Simulation summary

formula	symmetry	case	method	remark	result
tungsten	Im-3m	free-standing (110) nanofilm (thickness 1.79 nm), 8 ML, T = 300 K, I ∥ [001]	PBEsol on rescaled r2SCAN geometries	not checked against measurements	width-normalized ballistic conductance 26.0 G₀/nm; area-specific ballistic conductance G_bal/A 1.13 ×10¹⁵ S/m²; (G_bal/A)/(G_bal/A)_bulk 1.14; bulk-normalized conductivity (CRTA, same τ as bulk) 0.986
molybdenum	Im-3m	free-standing (100) nanofilm (thickness 3 nm), 19 ML, T = 300 K, I ∥ [001]	RPBE on rescaled r2SCAN geometries	not checked against measurements	width-normalized ballistic conductance 29.6 G₀/nm; area-specific ballistic conductance G_bal/A 0.759 ×10¹⁵ S/m²; (G_bal/A)/(G_bal/A)_bulk 0.609; bulk-normalized conductivity (CRTA, same τ as bulk) 0.403
MoP	P-6m2	free-standing 0.8 nm thick (0001) film, 5 atomic layers, both faces Mo-terminated, with 5.5 Cl atoms/nm² adsorbed in an ordered layer on the top face, 300 K, current along [11-20]	PBEsol + non-self-consistent spin-orbit coupling on rescaled r2SCAN geometries	not checked against measurements; the adsorbed atoms are so close that they probably repel and overlap	width-normalized ballistic conductance at ΔE_F = -0.2 eV 8.18 G₀/nm; width-normalized ballistic conductance at ΔE_F = -0.1 eV 8.10 G₀/nm; width-normalized ballistic conductance at ΔE_F = +0.1 eV 5.83 G₀/nm; width-normalized ballistic conductance at ΔE_F = +0.2 eV 5.52 G₀/nm
NbP	I41md	free-standing 1.17 nm thick (100) film, 7 atomic layers, 300 K, current along [010]	RPBE on rescaled r2SCAN geometries	not checked against measurements; functionals differ widely on its moments	width-normalized ballistic conductance at ΔE_F = -0.2 eV 5.49 G₀/nm; width-normalized ballistic conductance at ΔE_F = -0.1 eV 5.16 G₀/nm; width-normalized ballistic conductance at ΔE_F = +0.1 eV 4.00 G₀/nm; width-normalized ballistic conductance at ΔE_F = +0.2 eV 4.65 G₀/nm
ruthenium aluminide	Pm-3m	free-standing (100) nanofilm (thickness 0.75 nm), 5-atomic-layer slab, Al termination on both surfaces, ordered O overlayer adsorbed on the upper one at a coverage of 5.6 atoms/nm², 300 K, current ∥ [011]	RPBE on rescaled r2SCAN geometries	not checked against measurements	width-normalized ballistic conductance 5.46 G₀/nm; area-specific ballistic conductance G_bal/A 0.561 ×10¹⁵ S/m²; (G_bal/A)/(G_bal/A)_bulk 0.422; bulk-normalized conductivity (CRTA, same τ as bulk) 0.326; fraction of the adsorbate-free film's ballistic conductance along the same lattice direction 1.21
platinum	Fm-3m	free-standing (111) nanofilm (thickness 4.98 nm), 22 ML, T = 300 K, I ∥ [1-21]	DFT-PBEsol	not checked against measurements	width-normalized ballistic conductance 115 G₀/nm; area-specific ballistic conductance G_bal/A 1.80 ×10¹⁵ S/m²; (G_bal/A)/(G_bal/A)_bulk 0.831; bulk-normalized conductivity (CRTA, same τ as bulk) 0.721
aluminum	Fm-3m	free-standing (111) nanofilm (thickness 0.69 nm), thickness: 3 atomic layers, top-side adsorbate: ordered F at 7.3 atoms/nm², temperature: 300 K, transport direction: [10-1]	PBEsol on rescaled r2SCAN geometries	not checked against measurements; partly reconstructed from the ideal cut	width-normalized ballistic conductance 13.9 G₀/nm; area-specific ballistic conductance G_bal/A 1.54 ×10¹⁵ S/m²; (G_bal/A)/(G_bal/A)_bulk 1.06; bulk-normalized conductivity (CRTA, same τ as bulk) 0.929; fraction of the adsorbate-free film's ballistic conductance along the same lattice direction 1.25
nickel monoaluminide	Pm-3m	free-standing (110) nanofilm (thickness 1.21 nm), thickness: 6 atomic layers, top-side adsorbate: ordered Cl at 8.6 atoms/nm², temperature: 300 K, transport direction: [001]	PBEsol on rescaled r2SCAN geometries	not checked against measurements; the adsorbed atoms are so close that they probably repel and overlap	width-normalized ballistic conductance 14.1 G₀/nm; area-specific ballistic conductance G_bal/A 0.897 ×10¹⁵ S/m²; (G_bal/A)/(G_bal/A)_bulk 0.902; bulk-normalized conductivity (CRTA, same τ as bulk) 0.675; fraction of the adsorbate-free film's ballistic conductance along the same lattice direction 0.897
PtSi	Pnma	free-standing 1.19 nm thick (001) film, 16 atomic layers, both faces Si-terminated and cut 0.66 Å above the next Pt layer, 300 K, current along [100]	PBEsol on rescaled r2SCAN geometries	not checked against measurements	width-normalized ballistic conductance 4.23 G₀/nm; area-specific ballistic conductance G_bal/A 0.276 ×10¹⁵ S/m²; (G_bal/A)/(G_bal/A)_bulk 0.614; bulk-normalized conductivity (CRTA, same τ as bulk) 0.452
Cu	Fm-3m	free-standing 3.92 nm thick (111) film, 19 atomic layers, 300 K, current along [10-1]	RPBE on rescaled r2SCAN geometries	not checked against measurements	width-normalized ballistic conductance at ΔE_F = -0.2 eV 56.4 G₀/nm; width-normalized ballistic conductance at ΔE_F = -0.1 eV 57.0 G₀/nm; width-normalized ballistic conductance at ΔE_F = +0.1 eV 57.8 G₀/nm; width-normalized ballistic conductance at ΔE_F = +0.2 eV 58.0 G₀/nm
TaAs	I41md	free-standing 1.8 nm thick (112) film, 16 atomic layers, unlike faces with the top one Ta-terminated, 300 K, current along [1-10]	PBEsol + non-self-consistent spin-orbit coupling on rescaled r2SCAN geometries	not checked against measurements; functionals differ widely on its moments; run without spin, though it may be magnetic	width-normalized ballistic conductance 3.29 G₀/nm; area-specific ballistic conductance G_bal/A 0.143 ×10¹⁵ S/m²; (G_bal/A)/(G_bal/A)_bulk 3.99; bulk-normalized conductivity (CRTA, same τ as bulk) 1.52
IrAl	Pm-3m	free-standing (110) nanofilm (thickness 1.06 nm), thickness: 5 atomic layers, top-side adsorbate: ordered O at 7.9 atoms/nm², temperature: 300 K, transport direction: [1-10]	PBEsol + non-self-consistent spin-orbit coupling on rescaled r2SCAN geometries	not checked against measurements	width-normalized ballistic conductance at ΔE_F = -0.2 eV 3.97 G₀/nm; width-normalized ballistic conductance at ΔE_F = -0.1 eV 3.99 G₀/nm; width-normalized ballistic conductance at ΔE_F = +0.1 eV 3.65 G₀/nm; width-normalized ballistic conductance at ΔE_F = +0.2 eV 3.63 G₀/nm
CoSi	P213	free-standing 1.27 nm thick (111) film, 20 atomic layers, unlike faces with the top one Co-terminated and cut 0.71 Å above the next Si layer, 300 K, current along [10-1]	RPBE on rescaled r2SCAN geometries	not checked against measurements; functionals differ widely on its moments	width-normalized ballistic conductance at ΔE_F = -0.2 eV 2.53 G₀/nm; width-normalized ballistic conductance at ΔE_F = -0.1 eV 2.19 G₀/nm; width-normalized ballistic conductance at ΔE_F = +0.1 eV 3.44 G₀/nm; width-normalized ballistic conductance at ΔE_F = +0.2 eV 2.74 G₀/nm
nickel monosilicide	Pnma	free-standing (100) nanofilm (thickness 0.77 nm), 12 atomic layers, Si termination top and bottom, bulk-truncated d_12(Si–Ni) = 0.87 Å, ordered Cl adatoms (5.4 nm⁻²) on the top face only, 300 K, I ∥ [010]	PBEsol on rescaled r2SCAN geometries	not checked against measurements	width-normalized ballistic conductance 5.67 G₀/nm; area-specific ballistic conductance G_bal/A 0.574 ×10¹⁵ S/m²; (G_bal/A)/(G_bal/A)_bulk 0.994; bulk-normalized conductivity (CRTA, same τ as bulk) 0.603; fraction of the adsorbate-free film's ballistic conductance along the same lattice direction 0.869
Os	P63/mmc	free-standing 4.1 nm thick (0001) film, 19 atomic layers, 300 K, current along [1-100]	PBEsol on rescaled r2SCAN geometries	not checked against measurements; a lower magnetic state may have been missed	width-normalized ballistic conductance at ΔE_F = -0.2 eV 62.6 G₀/nm; width-normalized ballistic conductance at ΔE_F = -0.1 eV 62.9 G₀/nm; width-normalized ballistic conductance at ΔE_F = +0.1 eV 64.1 G₀/nm; width-normalized ballistic conductance at ΔE_F = +0.2 eV 65.6 G₀/nm
scandium trialuminide	Pm-3m	free-standing (100) nanofilm (thickness 1.02 nm), 5-atomic-layer slab, Al termination on both surfaces, ordered F overlayer adsorbed on the upper one at a coverage of 6 atoms/nm², 300 K, current ∥ [011]	DFT (r2SCAN)	not checked against measurements	width-normalized ballistic conductance at ΔE_F = -0.2 eV 5.68 G₀/nm; width-normalized ballistic conductance at ΔE_F = -0.1 eV 5.42 G₀/nm; width-normalized ballistic conductance at ΔE_F = +0.1 eV 4.55 G₀/nm; width-normalized ballistic conductance at ΔE_F = +0.2 eV 5.78 G₀/nm